Crystal & Symmetry & Case & Theory & Remark & log10 of the vacancy concentration per host atom required to trap 50% of the O at 100 °C & log10 of the vacancy concentration per host atom required to trap 50% of the O at 400 °C & log10 of the vacancy concentration per host atom required to trap 50% of the O at 800 °C \\
\hline
CoSi$_2$ & #225 & O at a vacancy trap on the Co sublattice & RPBE on rescaled r²SCAN geometries & not checked against measurements & -15.7 & -8.7 & -5.4 \\
ZrB$_2$ & #191 & O at a vacancy trap on the Zr sublattice & r²SCAN+rVV10 on rescaled r²SCAN geometries & not checked against measurements & -24.7 & -14.1 & -9.2 \\